Simulation summary

| formula | symmetry | functional | result |
|---|---|---|---|
| NdZn3 | Pnma | r2SCAN | wavelength of the dip in R(λ) 490 nm; R_min at the reflectivity dip 52 % |
| Ti3C2 | Fddd | r2SCAN | shortest Ti–C bond length 2.09 Å |
| Cs2KYbF6 | Fm-3m | r2SCAN | density 4.77 g/cm3 |
| Y6MgIn | P4/mmm | r2SCAN | net spin moment 0.4 Bohr magnetons per atom |